kozyrevskite (Cu4O9As2)
functional: HSE06 hybrid DFT
calculated band gap: 3.45 eV